{"formula": "KSbTe2", "sg": "R-3m", "xc": "HSE06, on the structure from r2SCAN+rVV10", "ε_∞ (HSE06)": 11.71}
{"formula": "TiNbS6", "sg": "Pm", "xc": "rev-vdW-DF2", "exfoliation energy per unit area [meV/Å^2]": 23.8}
{"formula": "K2Na2BaSb2", "sg": "P-6m2", "xc": "r2SCAN+rVV10", "theoretical E_gap [eV]": 1.06}
{"formula": "YbRhH3", "sg": "Pm-3m", "case": "wavelength: 633, thickness: 10", "xc": "r2SCAN", "reflectance difference between polarizations at 633 nm [points]": 0}